First-principles data

Formula, Symmetry, Functional, Remark, Net magnetic moment [μB per atom]
CdSnCu2O4, "Pmm2, #25", HSE06, doubtful, 0.00
FeCo7, "Pmmm, #47", r2SCAN, -, 1.92